harmonic transition-state theory on RPBE//rev-vdW-DF2 run on surface reaction NH3* + Br* ⟶ NH2* + HBr* on the Mo(111) slab finished: log₁₀(k1/s⁻¹), forward step, per site with θ = 1 for each adsorbed reactant, T = 200 °C = -7.7, log₁₀(k1/s⁻¹), forward step, per site with θ = 1 for each adsorbed reactant, T = 300 °C = -4.2, log₁₀(k1/s⁻¹), forward step, per site with θ = 1 for each adsorbed reactant, T = 400 °C = -1.7, log10 of the site-normalized backward rate constant in s⁻¹ at unit coverages, 300 °C = 11.0
harmonic transition-state theory on RPBE//rev-vdW-DF2 run on elementary step H* + Ta(CH3CH(CH2)CH3)F4* → CH3CH(CH3)CH3* + TaF4* on Al3Ta(110) (Al termination) (remark: a lower minimum lies just before the saddle) finished: log₁₀(k1/s⁻¹), forward step, per site with θ = 1 for each adsorbed reactant, T = 200 °C = 11.8, log₁₀(k1/s⁻¹), forward step, per site with θ = 1 for each adsorbed reactant, T = 300 °C = 12.1, log₁₀(k1/s⁻¹), forward step, per site with θ = 1 for each adsorbed reactant, T = 400 °C = 12.3
harmonic transition-state theory on RPBE//rev-vdW-DF2 run on the reaction RuO3* → RuO2* + O* on Ru(0001) precovered with 5.9 N per nm², 1.02 nm² cell finished: log10 of the forward rate constant in s⁻¹ at 200 °C = 10.6, log10 of the forward rate constant in s⁻¹ at 300 °C = 11.0, log10 of the forward rate constant in s⁻¹ at 400 °C = 11.3, log10 of the site-normalized backward rate constant in s⁻¹ at unit coverages, 300 °C = 7.3
harmonic transition-state theory on optB88-vdW//rev-vdW-DF2 run on reaction of adsorbed HI with adsorbed Cl to form adsorbed HCl and adsorbed I on cobalt (0001) (remark: the same calculation in rev-vdW-DF2 missed its lab check on barriers) finished: log₁₀(k1/s⁻¹), forward step, per site with θ = 1 for each adsorbed reactant, T = 200 °C = 12.3, log₁₀(k1/s⁻¹), forward step, per site with θ = 1 for each adsorbed reactant, T = 300 °C = 12.3, log₁₀(k1/s⁻¹), forward step, per site with θ = 1 for each adsorbed reactant, T = 400 °C = 12.3, log10 of the site-normalized backward rate constant in s⁻¹ at unit coverages, 300 °C = 8.7
harmonic transition-state theory on RPBE//rev-vdW-DF2 run on reaction NO* → N* + O* on Si-terminated ZrSi2(021) (axes c < a < b) (remark: the surface itself rearranges; no saddle was found on the path) finished: log10 of the forward rate constant in s⁻¹ at 200 °C = 10.4, log10 of the forward rate constant in s⁻¹ at 300 °C = 11.0, log10 of the forward rate constant in s⁻¹ at 400 °C = 11.3
harmonic transition-state theory on r²SCAN+rVV10//rev-vdW-DF2 run on Rh(acac)3* + O* → Rh(CH3C(O)CHC(CH2)O)(acac)2* + OH* on Rh(111), acac: acetylacetonate (remark: the same calculation in rev-vdW-DF2 missed its lab check on barriers; the barrier may be too low, as DFT didn't follow the whole path; the slab's lower magnetic state isn't used) finished: log₁₀(k1/s⁻¹), forward step, per site with θ = 1 for each adsorbed reactant, T = 200 °C = 3.1, log₁₀(k1/s⁻¹), forward step, per site with θ = 1 for each adsorbed reactant, T = 300 °C = 4.8, log₁₀(k1/s⁻¹), forward step, per site with θ = 1 for each adsorbed reactant, T = 400 °C = 6.0, log10 of the site-normalized backward rate constant in s⁻¹ at unit coverages, 300 °C = -6.0
harmonic transition-state theory on r²SCAN+rVV10//rev-vdW-DF2 run on conversion of Al(iPr2AMD)(CH3)* to Al(CH3)* and iPr2AMD* on NiAl(110) with both Al and Ni in the terminating layer, iPr-amd: N,N'-diisopropylacetamidinate (remark: the same calculation in rev-vdW-DF2 missed its lab check on barriers; DFT didn't follow the whole path) finished: log10 of the forward rate constant in s⁻¹ at 200 °C = 4.1, log10 of the forward rate constant in s⁻¹ at 300 °C = 5.7, log10 of the forward rate constant in s⁻¹ at 400 °C = 6.8, log10 of the site-normalized backward rate constant in s⁻¹ at unit coverages, 300 °C = 8.0
harmonic transition-state theory on RPBE//rev-vdW-DF2 run on SiH2Cl2* → SiHCl2* + H* step on ruthenium/silicon-terminated CsCl-type RuSi(110) (remark: it probably has a faster way to split) finished: log10 of the forward rate constant in s⁻¹ at 200 °C = 10.4, log10 of the forward rate constant in s⁻¹ at 300 °C = 10.9, log10 of the forward rate constant in s⁻¹ at 400 °C = 11.3, log10 of the site-normalized backward rate constant in s⁻¹ at unit coverages, 300 °C = 10.1, common logarithm of the reaction probability per molecule striking the surface from the gas at 300 °C = 0.0
harmonic transition-state theory on r²SCAN+rVV10//rev-vdW-DF2 run on decomposition of surface-bound cyclo[CH(SiI2)CHCHCHCH] to surface cyclopentadienyl and surface SiI2 on NiSi(111) terminated by both Ni and Si (remark: the same calculation in rev-vdW-DF2 missed its lab check on barriers) finished: log10 of the forward rate constant in s⁻¹ at 200 °C = 7.2, log10 of the forward rate constant in s⁻¹ at 300 °C = 8.4, log10 of the forward rate constant in s⁻¹ at 400 °C = 9.2
harmonic transition-state theory on RPBE//rev-vdW-DF2 run on bond scission in SiBrCl* yielding SiBr* + Cl* on Si-terminated HfSi(210) (axes chosen so that b < c < a) finished: log10 of the forward rate constant in s⁻¹ at 200 °C = 11.7, log10 of the forward rate constant in s⁻¹ at 300 °C = 11.9, log10 of the forward rate constant in s⁻¹ at 400 °C = 12.0, log10 of the site-normalized backward rate constant in s⁻¹ at unit coverages, 300 °C = 8.1
harmonic transition-state theory on r²SCAN+rVV10//rev-vdW-DF2 run on the reaction BI* → B* + I* on Cu(111) (remark: the same calculation in rev-vdW-DF2 missed its lab check on barriers) finished: log10 of the forward rate constant in s⁻¹ at 200 °C = 6.9, log10 of the forward rate constant in s⁻¹ at 300 °C = 7.8, log10 of the forward rate constant in s⁻¹ at 400 °C = 8.5, log10 of the site-normalized backward rate constant in s⁻¹ at unit coverages, 300 °C = 8.1
harmonic transition-state theory on RPBE//rev-vdW-DF2 run on decomposition of surface-bound CH3N(C)CH2CN(CH3)CH3 to surface-bound CH3N(C)CH2CN(CH2)CH3 and hydrogen adatom on Ni(111) finished: log10 of the forward rate constant in s⁻¹ at 200 °C = 4.8, log10 of the forward rate constant in s⁻¹ at 300 °C = 6.4, log10 of the forward rate constant in s⁻¹ at 400 °C = 7.4, log10 of the site-normalized backward rate constant in s⁻¹ at unit coverages, 300 °C = 5.9